Computed values

When a Hf-for-Ca substitution (Hf_Ca) (16-fold site) in Pt5Ca2P2 [P4/mmm] (1 in 8) is calculated with PBEsol, the density of states within about 0.4 eV of the Fermi level is 0.292 states/eV per atom.
We ran r2SCAN on the (010) surface plane of AlPt4Sc2Si [Amm2] (8.8 Å film) and found that its mean distance to the nearest neighbour is 2.532 Å, its distance between the film's outermost nuclei is 7.550 Å and its shortest distance between two atoms is 2.379 Å.
When ThPtAl [P-62m] is calculated with r2SCAN, the lattice constant a is 7.303 Å, the lattice constant c is 4.166 Å, the density is 11.75 g/cm³, the mean distance to the nearest neighbour is 2.838 Å and the shortest distance between two atoms is 2.678 Å. In experiments on it, a = 7.271 Å (Fe2P type, along a).
We ran SCAN on a neutral vacant B site (Va_B) (site 2 of 2) in Al3YbB4O12 [R32] (40-atom cell, from the pure elements) (remark: doubtful: it includes the strain energy of another functional's geometry) and found that its formation energy is 10.72 eV.